Computed values

cubic Mg2AuAg (Fm-3m, no. 225) was studied in SevenNet-l3i5 (machine-learned potential), where its mean atomic volume equals 18.2 Å³ per atom. Within DFT (LDA), rhombohedral Ba2SrAg (R3m, no. 160) is found to have a mean atomic volume of 41.4 Å³ per atom. Within PET-MAD-S 1.6+D3(BJ) (machine-learned potential), monoclinic Bi2Se2S (C2/m, no. 12) is found to have a mean atomic volume of 27.7 Å³ per atom. Within HSE12s, SrAgAl6 (P4/mmm) is found to have a mean atomic volume of 20.8 Å³ per atom. Within DFT-r2SCAN, orthorhombic Au4InSn2Sb (Pmm2, no. 25) is found to have a mean atomic volume of 22.0 Å³ per atom. hexagonal Zr2Ge (P-62m, no. 189) was studied in DFT-r2SCAN, where its mean atomic volume equals 20.3 Å³ per atom. monoclinic ordered SiSe0.5S0.5 (C2, no. 5) was studied in DFT (LDA) (remark: doubtful: it relaxed to a cell whose proportions differ from the given one's by over 8%), where its mean atomic volume equals 23.2 Å³ per atom. cubic MgRh4Se8 (F-43m, no. 216) was studied in DFT-r2SCAN, where its mean atomic volume equals 22.2 Å³ per atom. Within DFT-PBEsol, NiPd3Si4 (I4mm) is found to have a mean atomic volume of 13.4 Å³ per atom. Within DFT-PBEsol, tetragonal MnFe2PtNi2 (P4mm, no. 99) (remark: not the ground state) is found to have a mean atomic volume of 12.0 Å³ per atom. tetragonal Sr4PbS5 (I4/mmm, no. 139) was studied in PET-MAD-S 1.6 (machine-learned potential), where its mean atomic volume equals 27.5 Å³ per atom. Within MACE-MPA-0 (machine-learned potential), rhombohedral Ba2OsRhO6 (R-3, no. 148) is found to have a mean atomic volume of 13.9 Å³ per atom. Within PET-MAD-S 1.6 (machine-learned potential), monoclinic Y3Cu2Zn4 (C2/m, no. 12) is found to have a mean atomic volume of 19.3 Å³ per atom. rhombohedral Ga6AsP5 (R3, no. 146) was studied in MS2, where its mean atomic volume equals 21.1 Å³ per atom. Within r²SCAN+D3(BJ), rhombohedral GaGeSe (R-3m, no. 166) is found to have a mean atomic volume of 24.1 Å³ per atom. Within DFT-r2SCAN, cubic MgZrAuIn (F-43m, no. 216) is found to have a mean atomic volume of 20.2 Å³ per atom.